Simulation summary

SiCl4 adsorbed on α-quartz SiO2(10-10) with 7.6 vicinal silanols per nm², coverage 0.76 per nm², intact by RPA+rSE@PBEsol//r²SCAN+rVV10 (remark: not checked against measurements) -> binding energy to the surface (negative if bound) -0.35 eV
rhenium occupying one tungsten site in a single layer of 2H-WSe2 in vacuum with both in-plane lattice constants expanded by 2% by HSE06 (remark: such sites, shapes and spins missed their lab check) -> M_tot (spin only, q = +1) 0.0 μB, nearest-neighbor Re–Se distance in charge state +1 2.51 Å, QB(Re) at q = +1 0.68 e, M_tot (spin only, q = 0) 1 μB, nearest-neighbor Re–Se distance in charge state 0 2.48 Å, QB(Re) at q = 0 0.71 e
decomposition of surface-bound AlHCl2 to surface-bound AlHCl and chlorine adatom on Ir(111) by harmonic transition-state theory on r²SCAN+rVV10//rev-vdW-DF2 (remark: the same calculation in rev-vdW-DF2 missed its lab check on barriers) -> log10 of the reaction probability per incident gas molecule at 300 °C 0.0
aqueous complexation reaction [Zr(OH)2(H2O)6]2+ + C2H4O2 = [Zr(C2H3O2)(OH)(H2O)6]2+ + H2O, ligand, in any protonation state: acetate by PBE0-D3(BJ)/SMD//B3LYP-D4 with no outer waters (remark: not checked against measurements, and ωB97M-V/SMD's mean absolute error on binding constants is 8.1 log units) -> base-10 logarithm of the equilibrium constant at 25 °C 1.9
cubic gallium arsenide (F-43m, no. 216), silicon on the arsenic sublattice at the Ga-core 30° Shockley partial dislocation, Burgers vector 1/6⟨112⟩, line along ⟨110⟩, glide plane (111), core structure: glide set, with its core atoms paired along the line, one defect per 16.0 Å of line by HSE06 on r²SCAN geometries (remark: not checked against measurements; includes the potential of a charged line, which depends on the cell) -> +1/-1 charge-state transition energy at the dislocation core, referenced to the bulk valence band edge 0.69 eV
zircon-type hafnium silicate, Ge dopant on a Hf site (GeHf), charge -1, spin 1/2, about C2v symmetry, nucleus: Hf with 8 O at 2.10 to 2.26 Å, 6.59 Å from the atom with the most spin, mean of 4 alike by HSE06 (remark: this charge is never the stable one) -> spin density integrated over the atom's Voronoi cell 0.001 electrons, d-orbital spin population in the atom's PAW sphere 0.001 electrons
OH-terminated m-HfO2(-111) (terminal OH: 2.3 nm⁻², bridging OH: 2.3 nm⁻²), C atom (in C8H21HfN2O; bonded to 3 H and C; one of 4 alike) of the adsorbed product of the step O-Hf(NEt2)3* + H2O → O-Hf(NEt2)2(OH)* + HNEt2 (earlier: Hf(NEt2)4 binds at O-H and loses NEt2 as HNEt2), coverage 0.76 per nm² by HSE06 ΔSCF on r²SCAN+rVV10 geometries (remark: not checked against measurements; the product may have lower forms) -> core-level C 1s binding-energy shift (relative to C bonded to 3 H and C in gaseous Hf(NEt2)4) -0.26 eV
H-passivated Si0.5Ge0.5(100)-2×1 surface with one H atom per dimer atom, band of the Si-H stretch of SiH bonded to Ge and two Si (mixed with the Si-H stretch of SiH bonded to two Ge and Si; one mode per cell), 1.2 nm² cell by rev-vdW-DF2 (remark: one random arrangement of the alloy) -> harm. freq. 2078 1/cm
gaseous SiF4, 10 Pa in 100 Pa of N2 by unimolecular rate theory on r²SCAN-D4//PBE0-D3(BJ) (remark: the same calculation in ωB97M-V missed its lab check on main-group rates) -> log₁₀ k_uni,tot (s⁻¹), upper bound for one-step decomposition at T = 100 °C -75.0, log₁₀ k_uni,tot (s⁻¹), upper bound for one-step decomposition at T = 200 °C -55.6, log₁₀ k_uni,tot (s⁻¹), upper bound for one-step decomposition at T = 300 °C -43.1, log₁₀ k_uni,tot (s⁻¹), upper bound for one-step decomposition at T = 400 °C -34.4
decomposition of surface-bound SiH2OH to surface-bound SiHOH and hydrogen adatom on Mo(111) by optB88-vdW//rev-vdW-DF2 (remark: not checked against measurements) -> reaction energy for separately adsorbed reactants and products -0.17 eV
diamond cubic silicon (Fd-3m, no. 227), complex of N on a lattice site and N on a lattice site (NSi–NSi), charge 0, atom: Si with 1 N at 1.83 Å and 3 Si at 2.36 to 2.42 Å, 1.8 Å from the defect by r²SCAN ΔSCF (remark: such values missed their lab check; one k-point can split like atoms by about 0.3 eV; the frozen core may make Si's shifts 10 to 20% too large; r2SCAN's shift here is over 25% off that measured for like bonds) -> Si 2p core-level shift relative to the perfect crystal 0.91 eV, initial-state Si 2p binding-energy shift with respect to the pristine crystal 0.81 eV, final-state contribution to the Si 2p core-level shift relative to the perfect crystal 0.10 eV
amorphous multicomponent oxide with In, Ga and Zn cations in a mole ratio of 1:2:1, Ga atom (bonded to 4 O; 3.92 Å from the defect) at interstitial H (charge -1; as a hydroxyl; nearest metals Ga at 2.3 Å, In at 2.4 Å, Ga at 2.6 Å, Zn at 2.6 Å and In at 2.6 Å) by r²SCAN (remark: such values missed their lab check; a learned potential made the glass; metals trap two of the electrons, and in HSE06 such forms are almost never as stable as charge +1; includes a lasting rearrangement of the glass) -> ⁷¹Ga C_Q -19.2 MHz, quadrupolar asymmetry 0.80
monoclinic ZrO2 (P21/c), interstitial H next to interstitial O, in its lowest form at each charge by HSE06 (remark: not checked against measurements) -> relaxation volume in charge state -1 with the Fermi level at the valence band maximum 3.8 Å3, relaxation volume ΔV_rel of the -1 charge state, Fermi energy at the conduction band edge 4.3 Å3, change in formation energy per unit tensile biaxial strain in the (001) plane for charge state -1 with the Fermi level at the valence band maximum -36 meV/%, slope of defect formation energy vs. tensile strain, uniaxial stress along [100], charge -1, Fermi level at the valence band edge 4 meV/%
aqueous [Co(C2H4NO2)(H2O)4]⁺, octahedral, quartet, ligand bound by 1 amine N and 1 carboxyl O; ligand, in any protonation state: glycinate by ωB97M-V/SMD//B3LYP-D4 with no outer waters -> E_HOMO -9.597 eV, LUMO energy (may be a diffuse state) 0.492 eV, continuum-model energy of solvation -423.2 kJ/mol, dipole moment about the center of mass 17.60 D
a-InGaZnO (In:Ga:Zn = 3:1:1) with one O atom replaced by N, at an O site originally bonded to Zn at 1.91 Å, Zn at 1.94 Å, In at 2.10 Å by HISS (remark: a learned potential made the glass; not checked against measurements, and a related check on crystals missed; a single hole may be bound too weakly; one site in one model; may include the glass's own relaxation) -> E_CBM - E(0/−) 0.27 eV, E(0/−) - E_VBM 2.85 eV
reduced-density amorphous InGaZnO4 (ρ = 4.75 g cm⁻³), O atom (bonded to 1 In, 1 Ga and 1 Zn; 2.16 Å from the defect) at an O vacancy holding one H (charge +1; as H on metal; the missing O was bonded to 2 In and 1 Ga; nearest metals Ga at 1.7 Å, In at 2.1 Å, Zn at 3.3 Å, In at 3.4 Å and In at 3.6 Å) by r²SCAN (remark: such values missed their lab check; a learned potential made the glass; includes a lasting rearrangement of the glass) -> ¹⁷O C_Q 4.02 MHz, quadrupolar asymmetry 0.63